{"compound": "initially bare cubic TaN(100), then modified (added O: 1.3 per nm²)", "system": "recoil ejection of O from the surface, oxygen at the very top of the slab, attached through 1 O–Ta bond, recoiling perpendicularly outward, 0 K, 0.77 nm² cell", "method": "r2SCAN", "initial length of the O–Ta bond to the surface [Å]": 1.73, "Bader effective charge of the struck oxygen atom before momentum transfer [e]": -0.95, "average Bader charge on the bonded Ta neighbours prior to recoil [e]": 2.46}